Simulation summary

monoclinic Sr2Ca2La4In7Sn (Cm), middle pair | r2SCAN | DOS within ~0.4 eV of EF 0.604 states/eV per atom | E_int of the pair (< 0 for attraction) 0.094 eV
antifluorite Li2S (Fm-3m), neutral vacant Li site, 48-atom cell | PBEsol | computed max. energy gap near EF 3.280 eV | computed energy separation between the highest filled and lowest empty states 0.000 eV
monoclinic B4P2AsSb (Cm) | PBEsol | K0 143 GPa
cubic Y2ZnAl(110) slab (Fm-3m), 12.6 Å film | HSE06 | workfunction 3.71 eV